| Crystal | Space group | Case | Method | Average nearest-neighbor distance [Å] | ⟨d_NN⟩ (Mo site, 12-fold coordination) [Å] |
|---|---|---|---|---|---|
| Mo4Ru3Al | P4/mmm | on the lattice of Ta4Ru3Al | PBEsol | 2.691 | 2.837 |